Computed values

At the DFT-r2SCAN level, BaRuZnP (P4/nmm) shows a density of states within about 0.2 eV of the Fermi level of 0.422 states/eV per atom.
According to DFT-r2SCAN, the C_N defect (site 1 of 4) in GaAl6N7 (Imm2) (14.3% C doping) has a lattice constant a of 3.067 Å, a lattice constant b of 21.86 Å, a lattice constant c of 4.518 Å, a mean distance from the doped site to its 4 nearest neighbours of 2.007 Å and a change in volume per atom of 2.513 %.
According to DFT-HSE06, the Pt_Co defect in CoSn2 (I4/mcm) (substitution level 1/8) has a density of states within about 0.4 eV of the Fermi level of 0.326 states/eV per atom.
According to SevenNet-0 (machine-learned potential), a (010)-oriented surface of Cd2HgO3 (Imm2) (slab thickness = 10.8 Å) has a surface energy of 0.6 J/m².